Simulation summary

orthorhombic Cs2AgNbSe4 in Fddd by r2SCAN -> ΔHf -1.13 eV/atom
monoclinic Mg3Fe3O8 in C2/m by r2SCAN+U -> ΔHf -2.18 eV/atom
orthorhombic Sc2Rh3Ge5 in Cmc21 by r2SCAN -> ΔHf -0.72 eV/atom
orthorhombic Rb2PtO2 in Immm, ISPIN = 1 by r2SCAN -> ΔHf -1.13 eV/atom
hexagonal HfCuSn in P63mc by PBE -> ΔHf -0.26 eV/atom
RbZr2F9 in P-3m1 by PBE -> ΔHf -3.60 eV/atom
hexagonal LiTaS2 in P-6m2 by r2SCAN -> ΔHf -1.40 eV/atom
trigonal KSc(SO4)2 in P-3m1 by PBE0 -> ΔHf -2.15 eV/atom